[HSEsol] AgAl27Sn14Te14 (space group P1): magnetic moment = 0.00 μB per atom
[r2SCAN+rVV10] Cd2S2Sb2Se3 (space group P63mc, no. 186): volume per atom = 26.4 A^3/atom
[PBEsol] NaSr2Si2PN6 (space group P21/c): volume per atom = 13.2 A^3/atom
[r²SCAN] Ag2BiO4 (space group P2/m, no. 10): magnetic moment = 0.00 μB per atom